{"formula": "LiTiNO", "sg": "Pmmn", "case": "neutral O vacancy, 32-atom cell", "xc": "r2SCAN+rVV10", "remark": "doubtful: the moment doesn't fit the electron count, so bands are partly filled on this k-mesh", "total spin magnetic moment of the cell [Bohr magnetons]": 0.777, "maximum spin magnetic moment on a single atom [Bohr magnetons]": 0.060}
{"formula": "(100) CdZnS₂ surface", "sg": "Pna2₁, #33", "case": "10.2 Å film", "xc": "HSE06", "γ_surf [J/m^2]": 0.4}